amorphous In-Ga-Zn oxide (In:Ga:Zn = 2:1:2), O atom (bonded to 4 In; 3.30 Å from the defect) at an O vacancy holding one H (charge -1; as H on metal; the missing O was bonded to 1 In, 1 Ga and 1 Zn; nearest metals Ga at 1.8 Å, Zn at 1.9 Å, Zn at 2.5 Å, In at 2.7 Å and Ga at 3.6 Å) by HSE06 on r2SCAN geometries (remark: such values missed their lab check; a learned potential made the glass; it may ionize in a larger cell; metals trap two of the electrons, and in HSE06 such forms are almost never as stable as charge +1) -> ¹⁷O quadrupole coupling constant (C_Q) -2.65 MHz
pristine Co(0001), surface Co atom (bonded to 9 Co, and to Cl and W of the adsorbate; 0.2 Å above the adsorbate-free surface's top heavy atom; one of 3 alike) beside intact adsorbed WCl5, coverage 1.19 per nm² by RPBE ΔSCF on r2SCAN+rVV10 geometries (remark: its lab check passed, but had no case like this; about the mean of a spin-split line) -> binding energy offset of the cobalt 2p3/2 photoemission peak from the substrate's own peak -0.14 eV